First-principles data

hexagonal diamond Sn (P63/mmc) by PBE → bulk modulus B 34 GPa; vs measured: Sn (β, I41/amd): bulk modulus 58.2 GPa (293 K)